{"formula": "Ta self-diffusion along the Σ7 (321)[-111] symmetric tilt grain boundary in bcc Ta", "xc": "RPBE", "remark": "the same calculation in r2SCAN missed its lab check", "formation energy of the Ta vacancy [eV]": 1.38}